Computed values

| Formula | Space group | Case | Theory | Calculated minimum direct band gap [eV] | Median photon energy of the optical transitions [eV] |
|---|---|---|---|---|---|
| YSeCl | F-43m | on the lattice of LaSeCl | HSE06 hybrid DFT | 3.479 | 6.401 |